Simulation summary

Compound & Symmetry & Case & Method & Remark & Result \\
\hline
orthorhombic MnAl$_6$ & - & As$_{\mathrm{Mn}}$, 1-in-4 replacement & optB88-vdW & - & near-Fermi-level density of states (DOS, window half-width ≈ 0.4 eV) 0.407 states/eV per atom \\
ZnHfN$_2$ & #122 & - & MACE-MPA-0 (machine-learned potential) & - & formation energy from the elements -1.0 eV atom⁻¹ \\
zirconium monotelluride & - & Se$_{\mathrm{Te}}$ in a sheet, 1-in-18 replacement & DFT-r2SCAN & - & length of lattice vector a 3.775 Å; thickness between the outermost atoms 4.375 Å; mean dopant–neighbour distance over the 5 closest atoms 2.777 Å; change in the in-plane area per atom -0.545 % \\
PtIn$_4$ (101) surface & #125 & thickness t = 6.4 Å & v2-sregTM & - & work function Φ 4.2 eV \\
La2RuSi & R3m & - & PET-MAD-S 1.6 (machine-learned potential) & - & stiffness matrix element C11 54.74 GPa; stiffness matrix element C12 71.65 GPa; stiffness matrix element C13 24.14 GPa; stiffness matrix element C33 89.60 GPa; stiffness matrix element C44 17.29 GPa \\
CaRh$_2$GeP (100) surface & #107 & thickness t = 6.0 Å & DFT-HSE06 & doubtful: it includes the strain energy of another functional's geometry & surface energy γ 1.4 J m-2 \\
CsRbPdSe$_2$ (010) surface & #44 & thickness t = 15.2 Å & DFT-r2SCAN & - & surface energy γ 0.4 J m-2 \\
Ba3Sc2O7 & I4/mmm & - & DFT-HSE06 & doubtful: a missing or small moment may come from starting with too little spin, or none & near-Fermi-level density of states (DOS, window half-width ≈ 0.4 eV) 0.749 states/eV per atom \\